HISS gives a (100) slab of NbNi₂Al₅ in #139 (film 7.9 angstroms in thickness) a density of states within about 0.2 eV of the Fermi energy of 0.259 states/eV per atom.
r2SCAN gives Au₂Sn₂Sb in #36 a density of states within about 0.2 eV of the Fermi energy of 0.395 states/eV per atom.
PBEsol gives Sr3Al2Sn2 in Immm a density of states within about 0.2 eV of the Fermi energy of 0.316 states/eV per atom.
HSE06 predicts that ScPd7Ga2 in I4/mmm has a density of states within about 0.2 eV of the Fermi energy of 0.140 states/eV per atom.
r2SCAN gives the (11-20) surface of SrNiCu2 in R-3m (4.1 Å film) a density of states within about 0.2 eV of the Fermi energy of 0.588 states/eV per atom.
HSE06 predicts that a (100)-cut slab of Nb₂In₅ (approx. thickness 10 Å, Al instead of the outermost In) has a density of states within about 0.2 eV of the Fermi energy of 0.501 states/eV per atom.
r2SCAN+D3(BJ)-ATM predicts that a (10-10) slab of Sc₃PtGa₂Al₃ in #189 (film 17.3 angstroms in thickness) has a density of states within about 0.2 eV of the Fermi energy of 0.436 states/eV per atom.
HSE06 predicts that the (100) surface of Sr2Ag in Pnma (8.8 Å film) has a density of states within about 0.2 eV of the Fermi energy of 0.681 states/eV per atom.
r2SCAN+D3(BJ)-ATM gives a (100) slab of Sc₅Sb₄S in #139 (film 8.1 angstroms in thickness) a density of states within about 0.2 eV of the Fermi energy of 0.413 states/eV per atom.
HSE06+D3(BJ) gives TaWMoSe₆ in #8 a density of states within about 0.2 eV of the Fermi energy of 0.290 states/eV per atom.
HSE06 gives a (001) film of Sr3AgIn (about 11 Å thick ({110} on the underlying tetragonal axes)) (remark: doubtful) a density of states within about 0.2 eV of the Fermi energy of 0.731 states/eV per atom.
BEEF-vdW gives the (11-20) surface of MnCuGa in P-6m2 (10.2 Å film) a density of states within about 0.2 eV of the Fermi energy of 0.637 states/eV per atom, a spin polarisation in the vicinity of the Fermi level of -39.45 % and a maximum spin magnetic moment on a single atom of 3.407 Bohr magnetons.